{"formula": "rhombohedral ordered Hf0.5Zr0.5RhP", "sg": "R3m, rhombohedral", "xc": "DFT (PBEsol)", "E_form [eV/atom]": -1.1}
{"formula": "BaSrAuP", "sg": "F-43m", "xc": "DFT (PBEsol)", "stiffness matrix element C44 [GPa]": 21.05, "Poisson's ratio (Hill)": 0.266, "aggregate compressional wave velocity VP [km s⁻¹]": 3.445, "polycrystalline shear wave velocity [km s⁻¹]": 1.944, "elastic Debye temperature θD [K]": 213.8}
{"formula": "orthorhombic ordered HgSe0.75Te0.25", "sg": "Amm2, orthorhombic", "xc": "SevenNet-l3i5+D3(BJ) (machine-learned potential)", "E_form [eV/atom]": -0.1}
{"formula": "hexagonal Ga3Au2Y", "sg": "P6/mmm, hexagonal", "xc": "hybrid DFT (HSE06)", "theoretical Eg [eV]": 0.0}